Computed values

Within r²SCAN, NaO8Sb5 (space group P-1, #2) is found to have a mean Na Bader volume of 9.2 Å³, a mean Sb Bader volume of 22.3 Å³ and a mean O Bader volume of 15.2 Å³.
Al2Cu3O18Se6 (space group P21/c, #14) was studied in r2SCAN+U, where its mean Cu Bader volume equals 10.3 Å³, its mean Al Bader volume equals 3.3 Å³, its mean Se Bader volume equals 14.6 Å³ and its mean O Bader volume equals 13.7 Å³.